DFT results

Task: estimate the r2SCAN, harmonic result for Al4PtIrNi8Ti2 (P4/mmm).
Answer: r2SCAN wavenumber of the lowest Γ-point optical phonon (negative when imaginary) 80 cm⁻¹, ω_max(Γ) (r2SCAN, no LO-TO splitting) 420 cm⁻¹, lowest wavenumber of the cell-doubling phonons calculated with r2SCAN (negative if imaginary) 48 cm⁻¹, most negative vibrational frequency with the r2SCAN meta-GGA (0 if all frequencies are real) 0 cm⁻¹, upper limit of the r2SCAN phonon spectrum 442 cm⁻¹ and mean vibrational frequency from the r²SCAN functional 217 cm⁻¹

Task: estimate the r2SCAN, harmonic result for Ti4La3O12 (Im-3).
Answer: r2SCAN wavenumber of the lowest Γ-point optical phonon (negative when imaginary) 67 cm⁻¹, ω_max(Γ) (r2SCAN, no LO-TO splitting) 726 cm⁻¹, lowest wavenumber of the cell-doubling phonons calculated with r2SCAN (negative if imaginary) 20 cm⁻¹, most negative vibrational frequency with the r2SCAN meta-GGA (0 if all frequencies are real) 0 cm⁻¹, upper limit of the r2SCAN phonon spectrum 782 cm⁻¹ and mean vibrational frequency from the r²SCAN functional 329 cm⁻¹